Calculated properties

ZrAuSb [Pnma]; DFT (r2SCAN); ΔH_f -0.48 eV per atom
Sc4Ag2TlAl [R-3m]; BEEF-vdW; ΔH_f -0.28 eV per atom
TiFePd2 [I4/mmm]; RPA@PBEsol (remark: doubtful: it includes the strain energy of another functional's geometry); ΔH_f -0.47 eV per atom
ThSi2-type BaGe2 [I41/amd]; MACE-MPA-0 (machine-learned potential); ΔH_f -0.51 eV per atom
SrAg2S2 [I4/mmm]; PBEsol+D3; ΔH_f -0.95 eV per atom
RbNaPb2Sb2 [P3m1]; DFT (r2SCAN); ΔH_f -0.38 eV per atom
Pb7Si2C3 [P3m1]; PET-OMAD-S (machine-learned potential); ΔH_f 0.77 eV per atom
RbNbCl6 [C2/m]; hybrid DFT (HSE06); ΔH_f -1.58 eV per atom
Pd3Au2Al [Cmmm]; PET-OMat-S (machine-learned potential); ΔH_f -0.47 eV per atom
MgPt5Pd2 [I4/mmm]; DFT (PBEsol); ΔH_f -0.32 eV per atom
MgCdHg2Te4 [I-42m]; DFT (PBEsol); ΔH_f -0.36 eV per atom
Sn5Cd2Se3Te4 [Imm2]; PET-OMAD-S (machine-learned potential); ΔH_f -0.34 eV per atom
Fe5IrSi2 [P-4m2]; SOGGA11; ΔH_f -0.27 eV per atom
TiCdMg2 [P4/mmm]; PET-MAD-S 1.6 (machine-learned potential); ΔH_f 0.05 eV per atom
In5AlP5Sb [P3m1]; TM (remark: doubtful: it includes the strain energy of another functional's geometry); ΔH_f -0.14 eV per atom
Zr4Hg [C2/m]; SOGGA; ΔH_f -0.13 eV per atom
SnGe8Si3 [P3m1]; DFT (r2SCAN); ΔH_f 0.06 eV per atom
RbNa2P [Pmmn]; DFT (PBEsol); ΔH_f -0.27 eV per atom
NbRu2Co [Pmm2]; DFT (PBEsol); ΔH_f -0.14 eV per atom
W2Sn3S3Se7 [P3m1]; hybrid DFT (HSE06) (remark: doubtful: it includes the strain energy of another functional's geometry); ΔH_f -0.26 eV per atom
NiPt3 [P4/nmm]; WC (remark: doubtful: it includes the strain energy of another functional's geometry); ΔH_f -0.01 eV per atom
Bi2HfN2S2 [I4/mmm]; MACE-MPA-0 (machine-learned potential); ΔH_f -0.41 eV per atom
Mo2Co3Al [P63/mmc]; PET-OMat-S (machine-learned potential); ΔH_f -0.17 eV per atom
VRh6In [P4/mmm]; RPA@PBEsol (remark: doubtful: it includes the strain energy of another functional's geometry); ΔH_f -0.32 eV per atom
CuAlSTe [Ama2]; MS2 (remark: doubtful: it includes the strain energy of another functional's geometry); ΔH_f -0.50 eV per atom
TaMoCo5Ru [P4/mmm]; DFT (PBEsol); ΔH_f -0.15 eV per atom
UAg2 [Cmcm]; SevenNet-0 (machine-learned potential); ΔH_f 0.46 eV per atom
VRuCo2 [P4/mmm]; RPA@PBEsol (remark: doubtful: it includes the strain energy of another functional's geometry); ΔH_f -0.08 eV per atom
hexagonal Ni2In; DFT (r2SCAN); ΔH_f -0.01 eV per atom
MgZrZn [P4/nmm]; PET-MAD-S 1.6 (machine-learned potential) (remark: doubtful: it relaxed to a cell whose proportions differ from the given one's by over 8%); ΔH_f -0.15 eV per atom
ordered TiSi0.5Ge1.5 [C2]; OFR2 (remark: doubtful: it includes the strain energy of another functional's geometry); ΔH_f -0.42 eV per atom
MoB3 [R-3m]; SevenNet-l3i5 (machine-learned potential); ΔH_f -0.25 eV per atom